First-principles data

Calculations on Tl3ThF7 (space group Cmcm) with r2SCAN+rVV10 yield a bulk modulus B0 of 50 GPa.
With r²SCAN, we obtain for Mo2N3V (space group P3m1) a bulk modulus B0 of 363 GPa.